Computed values

Compound, Symmetry, System, Method, Remark, γ_surf [J m⁻²], experiment
N5Sc4Y, "C2/m, #12", "(100) face, 9.3 Å thick", MACE-MPA-0 (machine-learned potential), -, 2.55, -
beryllium fluoride, "P6222, #180", "(10-11) face, 13.3 Å thick", PBE, doubtful: it includes the strain energy of another functional's geometry, 0.65, -
Cd2Y, "P6/mmm, #191", "(11-20) face, 7.4 Å thick", PET-OMat-S (machine-learned potential), -, 0.92, -
Au2Cu3, "C2/m, #12", "(001) face, 11.1 Å thick", EAM (force field), -, 1.49, Cu0.6Au0.4 (alloy): mean surface energy 0.93 J/m² (1123 K)
fcc copper, -, "(110) face, 18.9 Å thick", EAM (force field), -, 1.48, Cu (Fm-3m): mean surface energy 1.78 J/m²
cuprous aluminate, "Pna21, #33", "(100) face, 10.4 Å thick", MACE-MPA-0 (machine-learned potential), -, 0.81, -
PbSi5, "P3m1, #156", "(11-20) face, 6.0 Å thick", LDA, doubtful: it includes the strain energy of another functional's geometry, 1.04, -
HfTi3, "Pmmm, #47", "(110) face, 7.3 Å thick", PET-MAD-S 1.6 (machine-learned potential), -, 2.01, -